formula; case; theory; remark; log₁₀ of the Ru(0001)-to-fluorinated HfO2 uptake rate ratio at 150 °C; log₁₀ of the Ru(0001)-to-fluorinated HfO2 uptake rate ratio at 250 °C; log₁₀ of the Ru(0001)-to-fluorinated HfO2 uptake rate ratio at 350 °C
bare Ru(0001) vs. amorphous HfO2 with 6.7 F per nm²; initial uptake of tricarbonyl(trimethylenemethane)ruthenium with no inhibitor, precursor gas at 10 Pa; transition-state theory on rev-vdW-DF2//r2SCAN+rVV10 (no better than guessing on published processes); "this method missed its lab check on sticking probabilities; first steps on ideal surfaces, not a film's selectivity; one patch of a glass that a learned potential made; the slab has a lower form; this approach missed its lab check on selectivity; uptake on Ru(0001) may be too high"; 16.7; 14.5; 12.9